{"compound": "cubic SrTiO3", "system": "Cu_i defect", "method": "HSE06", "remark": "a lower state may be missing; this method missed its lab check on levels", "PL FWHM (300 K, electron capture, initial charge +3) [eV]": 0.74}
{"compound": "4H-SiC", "system": "Ge_C defect, on the 2b site with 4 Si neighbours at a mean 1.88 Å", "method": "HSE06", "PL FWHM (300 K, electron capture, initial charge +1) [eV]": 0.41}
{"compound": "CuAu-ordered GaAlAs2", "space_group": "P-4m2", "system": "Ta_Ga defect, an ordered alloy", "method": "DD-RSH-CAM", "PL FWHM (300 K, electron capture, initial charge +1) [eV]": 0.21}
{"compound": "3C-GaP", "system": "O_P defect", "method": "HSE06", "remark": "this method missed its lab check on levels", "emission bandwidth at room temperature for hole capture by a center of charge 0 [eV]": 0.33}